Calculated properties

## rhombohedral AlInO3 (space group #155)
DFT (r2SCAN) results
remark: doubtful
directional harmonic mean hole mass ⟨1/mh*⟩⁻¹: 1.704 mₑ

## rhombohedral In3ScO6 (space group #146)
DFT (r2SCAN) results
remark: doubtful
directional harmonic mean hole mass ⟨1/mh*⟩⁻¹: 1.949 mₑ